Calculated properties

We ran BEEF-vdW on the (100) face of Ag$_{4}$ZnIn$_{2}$ [C2/m] (5.8 Å film) and found that its surface energy is 0.58 J/m2.
We ran HSE06 on the (100) surface of CoPtNi2 [I-4m2] (5.4 Å film) (remark: doubtful: it includes the strain energy of another functional's geometry) and found that its surface energy is 1.72 J/m2.
We ran HSE06 on the (110) face of Ca$_{4}$YIn$_{5}$ [P4/mmm] (10.7 Å film) (remark: doubtful: it includes the strain energy of another functional's geometry) and found that its surface energy is 0.72 J/m2.
We ran LDA on the (001) face of beta-bismuth iron oxide (8.1 Å film) (remark: not the ground state; doubtful: it includes the strain energy of another functional's geometry) and found that its surface energy is 1.39 J/m2.
We ran LDA on the (101) face of Mg$_{4}$Pt$_{5}$Al [P4/mmm] (8.6 Å film) (remark: doubtful: it includes the strain energy of another functional's geometry) and found that its surface energy is 2.20 J/m2.
We ran SevenNet-l3i5 (machine-learned potential) on the (001) face of scheelite-type sodium rhenate(VII) (8.7 Å film) and found that its surface energy is 0.16 J/m2.
We ran MACE-MPA-0 (machine-learned potential) on the (100) face of Ba$_{4}$PBiO [I4mm] (10.2 Å film) and found that its surface energy is 0.34 J/m2.
When the (11-20) face of Cu$_{2}$Al$_{3}$ [P-3m1] (8.2 Å film) is calculated with PBEsol, the surface energy is 1.13 J/m2.
When the (10-10) face of ScInTe$_{2}$ [R-3m] (10.8 Å film) is calculated with PBEsol, the surface energy is 0.70 J/m2.
When the (100) face of Ta$_{3}$Pd [Cmmm] (5.2 Å film) is calculated with r2SCAN, the surface energy is 2.73 J/m2.
When the (11-20) surface of Mo2GaC [R3m] (7.5 Å film) is calculated with HSE12 (remark: doubtful: it includes the strain energy of another functional's geometry), the surface energy is 2.47 J/m2.
We ran HSE06 on the (11-20) surface of MgZn3S3Se [P3m1] (9.7 Å film) and found that its surface energy is 0.45 J/m2.
When the (100) face of CaZn$_{2}$AlSi [Imm2] (12.0 Å film) is calculated with PBEsol, the surface energy is 1.10 J/m2.
We ran r2SCAN on the (001) face of YZn$_{2}$Sn$_{2}$ [Cmcm] (6.5 Å film) (remark: doubtful: it includes the strain energy of another functional's geometry) and found that its surface energy is 0.91 J/m2.
We ran MS-PBEl on the (110) face of Ba$_{2}$P [Fd-3m] (11.6 Å film) (remark: doubtful: it includes the strain energy of another functional's geometry) and found that its surface energy is 0.45 J/m2.
We ran PBEsol on the (10-10) face of NbV$_{5}$ [P-3m1] (3.7 Å film) and found that its surface energy is 2.86 J/m2.
We ran MS-PBEl on the (110) face of CaYPt$_{2}$ [P4/mmm] (12.2 Å film) (remark: doubtful: it includes the strain energy of another functional's geometry) and found that its surface energy is 0.99 J/m2.
When the (110) surface of NbMo4 [I4/m] (15.0 Å film) is calculated with HISS (remark: doubtful: it includes the strain energy of another functional's geometry), the surface energy is 3.67 J/m2.
When the (11-20) face of Nb$_{2}$WTiC$_{4}$ [R3m] (6.2 Å film) is calculated with PET-OMAD-S (machine-learned potential), the surface energy is 3.17 J/m2.
When the (311) surface of NiSi2 [Fm-3m] (9.8 Å film) is calculated with MACE-MPA-0 (machine-learned potential), the surface energy is 1.36 J/m2.
We ran PET-MAD-S 1.6 (machine-learned potential) on the (001) face of Sc$_{2}$SbSe [Pmmn] (20.7 Å film) and found that its surface energy is 1.09 J/m2.
We ran r2SCAN on the (101) face of NiCu$_{4}$ [I4/mmm] (5.0 Å film) and found that its surface energy is 2.03 J/m2.
We ran SevenNet-l3i5 (machine-learned potential) on the (010) face of Ti$_{3}$Mo$_{5}$ [C2/m] (4.5 Å film) and found that its surface energy is 2.07 J/m2.
When the (10-10) surface of MgCuP [P-62m] (16.3 Å film) is calculated with HSE06 (remark: doubtful: it includes the strain energy of another functional's geometry), the surface energy is 1.08 J/m2.